Simulation summary

Crystal & Symmetry & System & Theory & Remark & Result & experiment \\
\hline
1T-PtSe$_2$ & - & fixed CrSe$_2$ cell & rVV10 & - & lowest optical phonon frequency at Γ (imaginary shown as negative) 164.5 1/cm & - \\
CaCuP & P63/mmc & - & DFT-PBEsol & - & lowest optical phonon frequency at Γ (imaginary shown as negative) 102.6 1/cm & - \\
RbHg4P2Bi & R-3m & - & DFT-PBEsol & - & lowest optical phonon frequency at Γ (imaginary shown as negative) 17.68 1/cm & - \\
hexagonal W$_3$Hf$_3$Ge$_2$Si & P$\bar{6}$2m & fixed Ti$_3$W$_3$Ge$_2$Si cell & DFT-PBEsol & - & lowest optical phonon frequency at Γ (imaginary shown as negative) 105.9 1/cm & - \\
monoclinic TiB$_3$N$_4$ & Pm & - & DFT-r2SCAN & - & lowest optical phonon frequency at Γ (imaginary shown as negative) 203.8 1/cm & - \\
orthorhombic W$_2$Nb$_2$CN$_3$ & Pmm2 & - & PET-OMAD-S (machine-learned potential) & - & lowest optical phonon frequency at Γ (imaginary shown as negative) 104.8 1/cm & - \\
ZnAl2Te4 & P-42m & - & DFT-PBEsol & - & lowest optical phonon frequency at Γ (imaginary shown as negative) 59.16 1/cm; lattice thermal conductivity at 300 K, averaged over x, y and z 5.713 W/m-K; in-plane (⊥ c) lattice thermal conductivity at 300 K 6.190 W/m-K; κ$_{ph}$ ∥ c at 300 K 4.757 W/m-K; average lattice thermal conductivity of the isotopically pure crystal at 300 K 5.902 W/m-K & - \\
rhombohedral AlIn$_4$As$_4$Sb & R3m & - & DFT-PBEsol & - & lowest optical phonon frequency at Γ (imaginary shown as negative) 30.23 1/cm & - \\
cubic NbS & Pm$\bar{3}$m & - & DFT-HSE06 & - & lowest optical phonon frequency at Γ (imaginary shown as negative) -77.02 1/cm & - \\
monoclinic TaHfTiGe$_6$ & P2 & pressurized to 4.5 GPa & MACE-MPA-0 (machine-learned potential) & - & lowest optical phonon frequency at Γ (imaginary shown as negative) 97.87 1/cm & - \\
scheelite SrWO4 & I41/a & +1.6% uniaxial strain along [110] & DFT-PBEsol & - & lowest optical phonon frequency at Γ (imaginary shown as negative) 70.46 1/cm; mean electronic dielectric constant ε$_∞$ 3.614; directionally averaged long-wavelength refractive index 1.901 & unstrained SrWO4 (I41/a): refractive index 1.8618 (at 589 nm, in the basal plane) \\
tetragonal AlMgZr$_8$ & P4/m & - & DFT-r2SCAN & - & lowest optical phonon frequency at Γ (imaginary shown as negative) 85.86 1/cm & - \\
In2AlGaP2Sb2 & Cm & -2.4% biaxial strain in the (010) plane & DFT-PBEsol & - & lowest optical phonon frequency at Γ (imaginary shown as negative) 35.55 1/cm & - \\
tetragonal CdSiN$_2$ & I$\bar{4}$2d & (001) in-plane biaxial strain of -1.2% & DFT-HSE06 & - & lowest optical phonon frequency at Γ (imaginary shown as negative) 133.4 1/cm & - \\
orthorhombic GaTi$_2$ & Cmcm & - & DFT-r2SCAN & - & lowest optical phonon frequency at Γ (imaginary shown as negative) 90.42 1/cm & - \\
La4Fe2Zn2BC & I4/mmm & - & DFT-r2SCAN & doubtful & lowest optical phonon frequency at Γ (imaginary shown as negative) -28.10 1/cm & - \\